compound, space group, functional, result
C18H16CdN14O2, "P-1, triclinic", r2SCAN+rVV10, mean Bader effective charge Q_B of Cd 1.36 e; mean Bader effective charge Q_B of C 0.38 e; mean Bader effective charge Q_B of O -1.25 e; mean Bader effective charge Q_B of N -0.69 e; mean Bader effective charge Q_B of H 0.24 e
C22H18O6, "C2, monoclinic", r2SCAN+rVV10, hole mass along the b-axis 3.2 m_0; hole effective mass m_h* at 6° from [001] 10 m_0
Mg2(BO3)F, Pnma, r²SCAN, B 2p orbital occupancy per atom 1.0; VBM-referenced center of mass of the occupied B 2p partial DOS -4.40 eV; O 2p orbital occupancy per atom 5.2; VBM-referenced center of mass of the occupied O 2p partial DOS -2.74 eV; F 2p orbital occupancy per atom 5.8; VBM-referenced center of mass of the occupied F 2p partial DOS -4.91 eV
Al2Fe7, "P-3m1, trigonal", r²SCAN, wavelength of the reflectance dip 400 nm; reflectance at the dip 48 %